Calculated properties

Q: What does r2SCAN+rVV10 give for TiMn$_{2}$Ga (No. 225) (remark: doubtful)?
A: The mean density of states in a window of roughly ±0.2 eV centred on E$_{F}$ is 0.721 states/eV per atom, the ⟨v$_{F}$⟩ is 4.092 10⁵ m/s, the spin polarization near E$_{F}$ is -24.77 % and the largest local spin magnetic moment μ$_{spin}$ is 3.186 μB.